{"compound": "trigonal TaSiC2", "space_group": "#156", "method": "PET-OMat-S (machine-learned potential)", "elastic stiffness coefficient c44 [GPa]": 35.16}